{"compound": "4H-SiC(000-1), with one H on each top C atom, after adsorbing 3.1 HF per nm²", "system": "0.98 nm² cell", "method": "HSE06//r²SCAN+rVV10", "remark": "a rebuilt layer, which a real surface needn't reach; on the hexagonally stacked one of this polytype's two terraces; r2SCAN+rVV10 missed its lab check on level shifts", "surface-modification-induced change in vacuum level relative to the electrostatic potential at the slab center [eV]": 0.88}
{"compound": "β-Si3N4(10-10) surface with NH2 and NH densities of 4.5 and 4.5 per nm², after 1.5 HCl per nm² were adsorbed", "system": "1.32 nm² supercell", "method": "r²SCAN+rVV10", "surface-modification-induced change in vacuum level relative to the electrostatic potential at the slab center [eV]": 0.89}